Calculated properties

HfTi2B4 (Immm) by HSE => lowest ω_opt(Γ) (< 0 if imaginary) 214.4 cm-1